compound	system	method	remark	result
non-crystalline InGaZnO4	In atom (bonded to 5 O; 3.53 Å from the defect) at an O vacancy holding two H (charge 0; as two H on metals; the missing O was bonded to 2 In and 1 Zn; nearest metals In at 2.0 Å, In at 2.4 Å, Zn at 3.2 Å, Ga at 3.3 Å and Ga at 3.6 Å)	LAK on r2SCAN geometries	such values missed their lab check, which had only other elements; a learned potential made the glass	¹¹⁵In quadrupolar coupling constant C_Q 241 MHz
α-cristobalite SiO2(101) with 4.9 single silanols per nm²	surface O atom (bonded to H and Si, and to Zr of the adsorbate; 0.1 Å above the adsorbate-free surface's top heavy atom) beside the adsorbed product of the step O-H* + Zr(NMe2)4 → O-Zr(NMe2)3* + HNMe2, coverage 0.61 per nm²	r2SCAN+rVV10	the product may have lower forms	O–H bond length 0.97 Å; O–Si bond length 1.65 Å; O–Zr bond length to the adsorbate 2.57 Å